{"formula": "marcasite RuP2(1 0 1) slab", "xc": "PET-MAD", "ΔE_ads of undissociated CH4 (relaxed and computed with an ML potential) [eV]": -0.25}